r²SCAN gives the L10 VRh (101) surface a surface energy of 2.51 J/m².